{"formula": "pristine tantalum (110) substrate", "case": "surface Ta atom (bonded to 10 Ta, and to 2 C and 2 O of the adsorbate; level with the adsorbate-free surface's top heavy atom; one of 2 alike) beside the adsorbed product of the step W(CO)5* → W(CO)4* + CO* (earlier: W(CO)6 dissociates at its bond to CO), surface coverage 0.81 nm⁻²", "xc": "PBEsol ΔSCF on r2SCAN+rVV10 geometries", "remark": "its lab check passed, but had no case like this; the product may have lower forms", "EB(Ta 4f7/2) (EF = 0, calibrated to one experimental line) [eV]": 22.28, "Ta 4f7/2 binding energy shift relative to the substrate peak [eV]": 0.71}